First-principles data

formula & space group & system & theory & density of states N(E) averaged over approximately E$_F$ ± 0.4 eV [states/eV per atom] \\
\hline
tetragonal Ba$_2$MgAl$_3$Ge$_4$ & No. 115 & neutral Ge vacancy (site 3 of 3), 30-atom supercell & DFT-LDA & 0.346 \\